Within r2SCANh, Ga3In2La3O12 (space group Ia-3d) is found to have a theoretical least direct gap of 4.38 eV, a density of 6.43 g/cm³ and an energy above competing phases of -23 meV/atom.
Within r2SCAN, Pd40HfMg8Sb7 (space group I4/mmm) is found to have a shear modulus of 49 GPa and a Young's modulus of 131 GPa.